First-principles data

Al6Ga2Ru (P-62m, hexagonal) | hybrid DFT (HSE06) | lowest Γ-point phonon frequency excluding acoustic modes (imaginary reported as negative) 93.34 1/cm
BC8 elemental silicon | GFN1-xTB (tight binding) | lowest Γ-point phonon frequency excluding acoustic modes (imaginary reported as negative) 141.8 1/cm
MgAgPS2O2 (C2, monoclinic) | SG4 | lowest Γ-point phonon frequency excluding acoustic modes (imaginary reported as negative) 55.78 1/cm
ScNd2NO3 (I4mm, tetragonal) | MACE-MPA-0 (machine-learned potential) | lowest Γ-point phonon frequency excluding acoustic modes (imaginary reported as negative) -96.83 1/cm
Ca4N2HCl (R-3m, rhombohedral) | PET-OMAD-S (machine-learned potential) | lowest Γ-point phonon frequency excluding acoustic modes (imaginary reported as negative) 72.01 1/cm
Ca2Sr2SiGe (P-4m2) | DFT (PBEsol) | lowest Γ-point phonon frequency excluding acoustic modes (imaginary reported as negative) 52.66 1/cm
ordered GaSbTe2.5Se0.5 (P1, triclinic) | PET-OMat-S (machine-learned potential) | lowest Γ-point phonon frequency excluding acoustic modes (imaginary reported as negative) 39.65 1/cm
Ga6Ba (Cmcm, orthorhombic) | PET-OMAD-S (machine-learned potential) | lowest Γ-point phonon frequency excluding acoustic modes (imaginary reported as negative) 20.79 1/cm
cubic perovskite lanthanum scandium oxide | DFT (PBEsol) | lowest Γ-point phonon frequency excluding acoustic modes (imaginary reported as negative) -159.3 1/cm
TaCuSi (P63/mmc) | DFT (PBEsol) | lowest Γ-point phonon frequency excluding acoustic modes (imaginary reported as negative) 117.0 1/cm
C34H26 (P-1, triclinic), at 1 GPa | rVV10 | lowest Γ-point phonon frequency excluding acoustic modes (imaginary reported as negative) 64.32 1/cm
MgPd2Ag (Fm-3m) | DFT (PBEsol) | lowest Γ-point phonon frequency excluding acoustic modes (imaginary reported as negative) 131.6 1/cm